First-principles data

## one F atom on free-standing graphene with a divacancy rebuilt as three pentagons and three heptagons
transition-state theory on r2SCAN+rVV10 results
remark: not checked against measurements; bonds of the sheet break open; the atom probably desorbs more easily than it passes; rough, by a factor of ten or more; no tunnelling
log10 of the rate of crossing the barrier through the sheet in s⁻¹ (from where it lands, 25 °C): -60.4
log10 of the prefactor for crossing the barrier through the sheet in s⁻¹ (from where it lands, 25 °C): 12.1
log10 of the rate of crossing the barrier through the sheet in s⁻¹ (from where it lands, 400 °C): -19.8
log10 of the prefactor for crossing the barrier through the sheet in s⁻¹ (from where it lands, 400 °C): 12.3

## one Se atom on free-standing monolayer h-BN with a four-atom hole (one N and its three neighbours) whose 6 rim atoms are replaced by O
transition-state theory on r2SCAN+rVV10 results
remark: not checked against measurements; the atom probably desorbs more easily than it passes; rough, by a factor of ten or more; no tunnelling
log10 of the rate of crossing the barrier through the sheet in s⁻¹ (from where it lands, 25 °C): -11.2
log10 of the prefactor for crossing the barrier through the sheet in s⁻¹ (from where it lands, 25 °C): 11.1
log10 of the rate of crossing the barrier through the sheet in s⁻¹ (from where it lands, 400 °C): 1.3
log10 of the prefactor for crossing the barrier through the sheet in s⁻¹ (from where it lands, 400 °C): 11.2

## one N₂ molecule on free-standing monolayer h-BN with a four-atom pore (one N and its three nearest neighbours) whose 6 edge atoms are each terminated by one H
transition-state theory on RPBE-D3(0) on r2SCAN+rVV10 geometries results
remark: not checked against measurements; rough, by a factor of ten or more; no tunnelling
log10 of the rate of crossing the barrier through the sheet in s⁻¹ (per opening, from the gas at 1 bar, 25 °C): -18.3
log10 of the rate of crossing the barrier through the sheet in s⁻¹ (per opening, from the gas at 1 bar, 400 °C): -5.2